DFT results

orthorhombic perovskite ZrSrO3 [Pnma, orthorhombic] was studied in BSE on r2SCAN, where its oxygen K-edge XANES linear dichroic signal equals 1.45 Mb and its Bethe-Salpeter exciton binding energy E_b of the first O 1s absorption peak equals 0.4 eV.

Within r²SCAN, Zr4GeN2 [Cmcm, orthorhombic] is found to have a net magnetic moment μ of 0.0 μB/atom.